Calculated properties

Calculations on AgHf4Zn [P4/mmm] with PBEsol yield a resistivity times mean free path, ρλ (in the basal plane) of 14.76 10⁻¹⁶ Ω m², a resistivity times mean free path, ρλ (along c) of 26.09 10⁻¹⁶ Ω m², a Poisson's ratio (Hill average) of 0.297, a longitudinal speed of sound in a polycrystal of 3.950 km/s, a transverse speed of sound in a polycrystal of 2.123 km/s and an elastic Debye temperature of 262.4 K.

Calculations on rock-salt NTi (+1.5% biaxial strain in the (001) plane, other dimensions held) with LDA yield a resistivity times mean free path, ρλ (in the basal plane) of 6.062 10⁻¹⁶ Ω m², a resistivity times mean free path, ρλ (along c) of 5.908 10⁻¹⁶ Ω m², an energy relative to the unstrained cell of 9.691 meV/atom and a mean in-plane stress, positive in tension of 11.29 GPa.

With PBEsol, we obtain for TaTi2W3 [P4/mmm] a resistivity times mean free path, ρλ (in the basal plane) of 4.404 10⁻¹⁶ Ω m², a resistivity times mean free path, ρλ (along c) of 5.754 10⁻¹⁶ Ω m², a Poisson's ratio (Hill average) of 0.382, a longitudinal speed of sound in a polycrystal of 4.530 km/s, a transverse speed of sound in a polycrystal of 1.982 km/s and an elastic Debye temperature of 265.1 K.

With r²SCAN, we obtain for SbSc2Te [P-6m2] (on the lattice of Sc2SbSe) a resistivity times mean free path, ρλ (in the basal plane) of 23.15 10⁻¹⁶ Ω m² and a resistivity times mean free path, ρλ (along c) of 16.66 10⁻¹⁶ Ω m².

With r²SCAN, we obtain for CCuTaTi [R3m] a resistivity times mean free path, ρλ (in the basal plane) of 19.22 10⁻¹⁶ Ω m² and a resistivity times mean free path, ρλ (along c) of 33.80 10⁻¹⁶ Ω m².

With PBEsol, we obtain for Ga3NPAs [P3m1] a resistivity times mean free path, ρλ (in the basal plane) of 80.39 10⁻¹⁶ Ω m², a Poisson's ratio (Hill average) of 0.287, a Vickers hardness (empirical estimate) of 6.801 GPa, a longitudinal speed of sound in a polycrystal of 5.442 km/s, a transverse speed of sound in a polycrystal of 2.973 km/s and an elastic Debye temperature of 377.6 K.

Calculations on SrMgPd2 [R-3m] with r²SCAN yield a resistivity times mean free path, ρλ (in the basal plane) of 11.59 10⁻¹⁶ Ω m² and a resistivity times mean free path, ρλ (along c) of 25.38 10⁻¹⁶ Ω m².

Calculations on Sc2CuIn [P4/mmm] with r²SCAN yield a resistivity times mean free path, ρλ (in the basal plane) of 12.43 10⁻¹⁶ Ω m² and a resistivity times mean free path, ρλ (along c) of 17.60 10⁻¹⁶ Ω m².